Computed values

Task: estimate the PBEsol result for AgAl<sub>4</sub>Co<sub>2</sub>Ni [Pmmm, #47].
Answer: energy of formation -0.46 eV/atom

Task: estimate the PBEsol result for WTiO4 [Cm].
Answer: energy of formation -2.45 eV/atom